We ran r2SCAN on NiAs-type TiSb [No. 194] and found that its shear modulus is 47 GPa and its Young's modulus is 120 GPa. We ran r2SCAN on a (0001) slab of Ga2TeSe [No. 160] and found that its surface energy is 0.03 J/m2. When the (001) surface of W10Mo5Tc3SnBi [Amm2] is calculated with r2SCAN+rVV10, the surface energy is 0.42 J/m2. Measurements on InN (wurtzite, P63mc) find a bulk modulus of 144 GPa (X-ray diffraction). We ran r2SCAN on InN [Pnnm] and found that its bulk modulus is 136 GPa. We ran HSE06 on NaF2 [No. 58] and found that its volume is 14.0 Å³/atom. When Pd4LaAs2 [No. 136] is calculated with r2SCAN, the shear modulus is 43 GPa and the Young's modulus is 117 GPa. When a (11-20) slab of AlBe3CuO5 [No. 160] is calculated with PBEsol, the ionization potential is 4.70 eV. When BePb26S27 [No. 160] is calculated with r2SCAN, the density is 7.23 g/cm³, the energy above competing phases is 21 meV/atom and the cohesive energy is 3.56 eV/atom. When Al2CaSiO6 [No. 2] is calculated with r2SCAN, the bulk modulus is 144 GPa. When N2O3 [P-421m] is calculated with G₀W₀@r2SCAN, the calculated least direct gap by G0W0 with spin-orbit coupling is 6.90 eV and the calculated excess of the least direct gap over the band gap by G0W0 with spin-orbit coupling is 0.00 eV. When ReBeON2H [No. 6] is calculated with HSE06, the calculated least direct gap is 2.83 eV. When Zn3Hg2GeP2Se4 [No. 115] is calculated with r2SCAN, the formation energy is -0.43 eV/atom. When the (221) surface of Ni2NbSn [Fm-3m] (no spin) is calculated with r2SCAN, the surface energy is 1.65 J/m2. When CsSc12Si2Te12 [P-3m1] is calculated with r2SCAN+rVV10, the magnetic moment is 0.00 μB/atom. When the (01-11) surface of BiSI [P-3m1] is calculated with r2SCAN+rVV10, the surface energy is 0.28 J/m2. We ran r2SCAN on Ir15CuO36 [No. 10] and found that its bulk modulus is 163 GPa. When a (0001) slab of Sn2Ta9C6 [No. 162] is calculated with r2SCAN, the surface energy is 1.16 J/m2. When RhLu3S6 [No. 43] is calculated with r2SCAN+rVV10, the volume is 21.9 Å³/atom. We ran r2SCAN on Cu6Au3BeZn5 [Imm2] and found that its density is 11.00 g/cm³, its energy above competing phases is 28 meV/atom, its cohesive energy is 3.09 eV/atom and its states at Fermi level is 0.24 per eV per atom. We ran HSE06 on Ge2ClF3 [P212121] and found that its calculated band gap is 5.04 eV. When Hf4Si3As5 [No. 111] is calculated with r2SCAN, the bulk modulus is 129 GPa. We ran r2SCAN on Sr2ZnIrO6 [P21/c] and found that its formation energy is -2.01 eV/atom. When Al6Mg9Na8SiP16 [No. 1] is calculated with DD-r2SCANH, the calculated band gap is 2.85 eV. We ran r2SCAN+U on NaCaScWO6 [P21] and found that its formation energy is -2.98 eV/atom. We ran r2SCAN on CsCl-type NiMn and found that its mean energy of a set of vacancies is 1.29 eV. We ran r2SCAN on a (111) slab of Mg3B2N4 [No. 199] and found that its surface energy is 1.11 J/m2. We ran r2SCAN, with faces that a learned potential relaxed and DFT didn't on CuW5C4 [No. 187] and found that its formation energy of a 5 nm particle, from slabs that a learned potential relaxed and DFT didn't is 0.323 eV per atom. When InLiS2 [No. 33] is calculated with HSE06 with spin-orbit coupling, the excess of the least direct gap over the band gap by HSE06 with spin-orbit coupling is 0.00 eV and the narrowing of HSE06's band gap by spin-orbit coupling is 0.03 eV. We ran r2SCAN+rVV10 on GaAlS3 [P31c] and found that its formation energy is -1.02 eV/atom. When Re2W4NbTa2 [No. 139] is calculated with r2SCAN, the volume is 16.2 Å³/atom. When Ga2Y4O9 [No. 14] is calculated with r2SCAN, the shear modulus is 63 GPa and the Young's modulus is 163 GPa. We ran r2SCAN on HfNi4Cu [P63mc] and found that its mean energy of a set of vacancies is 1.66 eV.